GeSi2C3 [Cm]; PET-OMat-S (machine-learned potential); cell volume per atom 11.5 A^3/atom
orthorhombic Ba7ZrCa4Au4 [#42], pair in the close arrangement; r2SCAN+SOC; density of states within about 0.4 eV of the Fermi energy 0.977 states/eV per atom
hcp Ag [P63/mmc]; PBEsol; density of states within about 0.2 eV of the Fermi energy 0.288 states/eV per atom; average band velocity magnitude at E_F 12.99 10⁵ m/s
2H-AlCuO<sub>2</sub>, B at the Cu position, 1/8 substitution; r2SCAN; substitution energy E_sub 2.30 eV
2H-tungsten diselenide, Li atom occupying a W lattice site (Li_W), on 1 of 18 sublattice sites; r2SCAN+rVV10 (remark: doubtful: it includes the strain energy of another functional's geometry); substitution energy E_sub 3.02 eV
rhombohedral Sr2AsI [#166]; HSE06; calculated lowest direct band-gap energy E_dir 2.362 eV
tetragonal PdAgSn4 [#123]; HSEsol (remark: doubtful); density of states within about 0.4 eV of the Fermi energy 0.412 states/eV per atom
tetragonal WAl [#129], (100) surface plane, film thickness 13.0 Å; rev-vdW-DF2 (remark: doubtful: it includes the strain energy of another functional's geometry); surface energy 2.90 J m-2
hexagonal Hf3RhCoCuAl3 [#174], neutral Rh antisite on the Al site (Rh_Al), simulation box of 27 atoms; HSE06; density of states within about 0.4 eV of the Fermi energy 0.359 states/eV per atom
tetragonal LiAgScAlSe4 [#82]; r2SCANh; ΔH_mix relative to LiAgAl2Se4 (I-4) and LiAgSc2Se4 (I-4) 3.650 meV per atom
monoclinic NaAsS2 [#15], (001) surface plane, film thickness 5.5 Å; HSE06; valence band maximum below the vacuum level 5.75 eV
monoclinic SrGaTaO5 [#15]; MACE-MPA-0+D3(BJ) (machine-learned potential); lowest q = 0 optical phonon frequency ν_opt (minus sign if imaginary) 61.78 cm^-1